Calculated properties

formula, symmetry, method, volume [Å3/atom]
ScRh₄Si₂, No. 62, DFT-r2SCAN, 14.1
SrLa₂Se₄, No. 227, r²SCAN+rVV10, 35.7